DFT results

rhombohedral AlGa2LaPd4 (space group R-3m); DFT-r2SCAN; average Bader charge of La 1.58 e; average Bader charge of Pd -1.06 e; average Bader charge of Ga 0.37 e; average Bader charge of Al 1.91 e
orthorhombic ordered Sr0.5Ca0.5Cu2 (space group Immm); DFT-r2SCAN; average Bader charge of Sr 1.33 e; average Bader charge of Ca 1.39 e; average Bader charge of Cu -0.68 e
Ni2TiIn (space group P4/mmm); DFT-r2SCAN; average Bader charge of Ni -0.80 e; average Bader charge of Ti 1.42 e; average Bader charge of In 0.17 e
TlSrFe2Br8 (space group P1); r2SCAN+U+rVV10; average Bader charge of Tl 0.73 e; average Bader charge of Sr 1.60 e; average Bader charge of Fe 1.31 e; average Bader charge of Br -0.62 e
monoclinic As2Be3O8 (space group C2/c); DFT-r2SCAN; average Bader charge of Be 1.77 e; average Bader charge of As 2.90 e; average Bader charge of O -1.39 e
monoclinic C12H12Br2N8 (space group C2/c); r2SCAN+rVV10; average Bader charge of C 0.22 e; average Bader charge of H 0.10 e; average Bader charge of N -0.43 e; average Bader charge of Br -0.17 e
orthorhombic Ag9Ca3Ga2 (space group Immm); DFT-r2SCAN; average Bader charge of Ca 1.44 e; average Bader charge of Ag -0.47 e; average Bader charge of Ga -0.02 e
Ta3Cr3C (space group Fd-3m); DFT-r2SCAN; average Bader charge of Ta 1.04 e; average Bader charge of Cr -0.34 e; average Bader charge of C -2.10 e
Sr12Co10O27 (space group P1); r2SCAN+U; average Bader charge of Sr 1.61 e; average Bader charge of Co 1.41 e; average Bader charge of O -1.24 e
tetragonal Ga2HfNi (space group I4mm); DFT-r2SCAN; average Bader charge of Hf 1.52 e; average Bader charge of Ni -0.87 e; average Bader charge of Ga -0.32 e
Be4B6O12Se (space group I-43m); DFT-r2SCAN; average Bader charge of Be 1.75 e; average Bader charge of B 2.44 e; average Bader charge of O -1.67 e; average Bader charge of Se -1.59 e
hexagonal LiNdSn (space group P63mc); DFT-r2SCAN; average Bader charge of Li 0.84 e; average Bader charge of Nd 1.39 e; average Bader charge of Sn -2.23 e
monoclinic C12H11N3O (space group P21); r2SCAN+rVV10; average Bader charge of C 0.07 e; average Bader charge of H 0.14 e; average Bader charge of O -0.60 e; average Bader charge of N -0.62 e
NaTlSn2I6 (space group R3); r2SCAN+rVV10; average Bader charge of Na 0.87 e; average Bader charge of Tl 0.61 e; average Bader charge of Sn 0.99 e; average Bader charge of I -0.57 e
monoclinic Cs5PaSe5 (space group C2); r2SCAN+rVV10; average Bader charge of Cs 0.77 e; average Bader charge of Pa 2.16 e; average Bader charge of Se -1.20 e
La2AlGe2 (space group C2/m); DFT-r2SCAN; average Bader charge of La 1.36 e; average Bader charge of Al 0.83 e; average Bader charge of Ge -1.77 e
tetragonal Fe4Si6Sr (space group I-42m); DFT-r2SCAN; average Bader charge of Sr 1.25 e; average Bader charge of Fe -0.40 e; average Bader charge of Si 0.06 e
Ta5Nb4Rh (space group P4/mmm); DFT-r2SCAN; average Bader charge of Ta 0.17 e; average Bader charge of Nb 0.12 e; average Bader charge of Rh -1.32 e
Cd2OS (space group P3m1); DFT-r2SCAN; average Bader charge of Cd 1.06 e; average Bader charge of O -1.20 e; average Bader charge of S -0.93 e
monoclinic Br4CdIIn (space group C2/m); r2SCAN+rVV10; average Bader charge of Cd 0.93 e; average Bader charge of In 1.45 e; average Bader charge of I -0.37 e; average Bader charge of Br -0.50 e
triclinic AuNb3Ti3 (space group P-1); DFT-r2SCAN; average Bader charge of Ti 0.91 e; average Bader charge of Nb -0.29 e; average Bader charge of Au -1.87 e
tetragonal F11NaOs2 (space group I4/mcm); DFT-r2SCAN; average Bader charge of Na 0.94 e; average Bader charge of Os 2.76 e; average Bader charge of F -0.59 e
AuHf4N2S (space group P-6m2); DFT-r2SCAN; average Bader charge of Au -1.58 e; average Bader charge of Hf 1.79 e; average Bader charge of N -2.03 e; average Bader charge of S -1.51 e
tetragonal Eu2PbSnTe4 (space group P4/mmm); r2SCAN+rVV10; average Bader charge of Pb 0.74 e; average Bader charge of Eu 1.42 e; average Bader charge of Sn 0.70 e; average Bader charge of Te -1.07 e